Simulation summary

Q: What does r²SCAN give for K1 O8 P1 Sb2 (C2/c, #15)?
A: The volume is 14 Å3/atom.

Task: estimate the r²SCAN result for La1 Rh1 Zn1 (C2/m, #12).
Answer: volume 21 Å3/atom